DFT results

Calculations on HfTi4N4 (No. 87) with r2SCAN meta-GGA yield a volume of 11 Å³/atom.